Calculated properties

IGZO (R3m), vacancy on the O sublattice, ordered model, (1 Ga + 3 In)-coordinated O site, neutral, 1e20 defects/cm³ by PBEsol (partly with r2SCAN force constants) + T-matrix and Boltzmann transport (remark: the same calculation in r2SCAN missed its lab check; the real, disordered material conducts heat much less well; a lower structure may have been missed; this charge state may not be the stable one) => mean defect scattering rate of 0.5 THz phonons 0.13 ns⁻¹, mean defect scattering rate of 1 THz phonons 2.4 ns⁻¹, mean defect scattering rate of 1.5 THz phonons 17 ns⁻¹